Ca2RhAgN (P4/mmm) / r2SCAN+D3(BJ)-ATM / density of electronic states g(E) within roughly 0.2 eV on either side of the Fermi level 0.401 states/eV per atom
B2NSb (R3m) / DFT (r2SCAN) / density of electronic states g(E) within roughly 0.2 eV on either side of the Fermi level 0.129 states/eV per atom
LaInSi2 (P-3m1), -1.5% biaxial strain in the (11-20) plane / AM05 / density of electronic states g(E) within roughly 0.2 eV on either side of the Fermi level 0.312 states/eV per atom
ZrMoC2 (R3m) / rev-vdW-DF2 / density of electronic states g(E) within roughly 0.2 eV on either side of the Fermi level 0.703 states/eV per atom
Ag2CdSiSe2Te2 (Fmm2) / rVV10 / density of electronic states g(E) within roughly 0.2 eV on either side of the Fermi level 0.049 states/eV per atom
CuNb2S5O (P1), +4.5% uniaxial strain along [010], other dimensions held / r2SCAN-L / density of electronic states g(E) within roughly 0.2 eV on either side of the Fermi level 0.299 states/eV per atom
Ti2VMo2 (R-3m) / HISS / density of electronic states g(E) within roughly 0.2 eV on either side of the Fermi level 0.750 states/eV per atom / shear modulus (VRH average) 61.96 GPa / Hill-averaged Young's modulus 168.2 GPa / elastic stiffness c11 280.9 GPa / elastic stiffness c12 177.7 GPa / elastic stiffness c13 136.2 GPa
Ca2Au3 (P-3m1), on the lattice of Ca2Cu3 / WC / density of electronic states g(E) within roughly 0.2 eV on either side of the Fermi level 0.374 states/eV per atom